We ran PET-OMAD-S (machine-learned potential) on LaCu₅ (#216) and found that its atomic volume is 15 Å3/atom.
We ran hybrid DFT (HSE06) on AlBN₂ (#160) and found that its electron band mass is 0.40 mₑ.
We ran optB88-vdW on HfPt₂Se₅Te (#8) and found that its computed lowest direct band-gap energy E_dir is 0.606 eV.
When InB₃N₂Sb₂ (#25) is calculated with r²SCAN+rVV10, the electronic density of states near the Fermi level (within about 0.2 eV) is 0.085 states/eV per atom.
We ran DFT-LDA on Cr₄NiGaC₂ (#187) and found that its electronic density of states near the Fermi level (within about 0.2 eV) is 0.993 states/eV per atom.
When CoRu₂ (#63) is calculated with MACE-MPA-0 (machine-learned potential), the heat of formation is 0.2 eV/atom.
When CrRh₂Pb (#139) (+2% biaxial strain in the (001) plane) is calculated with PET-OMat-S (machine-learned potential), the atomic volume is 16 Å3/atom.
When SrTiSb (I4/mmm) is calculated with SevenNet-l3i5 (machine-learned potential) (remark: doubtful: it relaxed to a cell whose proportions differ from the given one's by over 8%), the second-order elastic constant C44 is 18.95 GPa, the VRH Poisson's ratio is 0.287, the longitudinal sound velocity vl (polycrystalline) is 3.724 km s⁻¹, the transverse wave speed cT in a polycrystalline solid is 2.035 km s⁻¹ and the Debye temperature (elastic) is 216.4 K.
When Ta₄Mo₃ (#191) is calculated with PBEsol+DMFT, the computed E_gap is 0.0 eV.
We ran MACE-MPA-0 (machine-learned potential) on CrRhF6 (P-31c) and found that its atomic volume is 12 Å3/atom.
We ran DFT (r2SCAN) on FeRhAl2 (P4/mmm) and found that its lowest zone-centre optic mode frequency (negative when imaginary) is 178.8 cm⁻¹.
When C₆H₈P₈S₈ (#12) (at 3 GPa) is calculated with HSE06+D3(BJ), the computed E_gap is 0.0 eV.
When Cd₂HfTiO₆ (#146) (-3% uniaxial strain along [0001]) is calculated with N12, the atomic volume is 12 Å3/atom.
We ran r²SCAN+D3(BJ) on RuO4 (C2/c) (+2% biaxial strain in the (001) plane) and found that its energy difference ΔE with respect to the unstrained lattice is 0.734 meV per atom and its mean in-plane normal stress in the tension-positive convention is 0.617 GPa.
We ran hybrid DFT (HSE06) on BaZrIrAl (#216) and found that its computed lowest direct band-gap energy E_dir is 0.984 eV and its hole conductivity effective mass (directional harmonic mean) is 0.182 mₑ.
When KVSe₂O₈ (#12) (on the lattice of KVS2O8) is calculated with DFT (PBEsol), the electronic density of states near the Fermi level (within about 0.4 eV) is 0.252 states/eV per atom, the DOS spin polarization near EF is 90.78 % and the maximum local spin moment is 1.694 μB.